When Mg2Ni3Si in R-3m (r2SCAN structure) is calculated with LAK + Boltzmann transport with a constant mean free path (remark: not checked against measurements), the transverse Lorentz-force magnetoresistance Δρ/ρ (mean over three axes, B × MFP = 100 T nm) is 1.8 %, the transverse Lorentz-force magnetoresistance Δρ/ρ (mean over three axes, B × MFP = 1000 T nm) is 63 %, the three-axis-averaged longitudinal orbital magnetoresistance at Bλ = 100 T·nm is 1.0 % and the three-axis-averaged longitudinal orbital magnetoresistance at Bλ = 1000 T·nm is 33 %. We ran PBE0-D3(BJ)//ωB97X-D3(BJ) on the gas-phase dissociative ionization e⁻ + CHCl=CHCl → CHClCH⁺ (rearranged) + Cl + 2 e⁻ (parent molecule: (Z)-1,2-dichloroethylene) and found that its thermochemical threshold Eth(0 K) is 12.03 eV.